Simulation summary

- (100)-oriented La3Sb2O surface (Pnma): r2SCAN+rVV10 surface energy 0.95 J/m2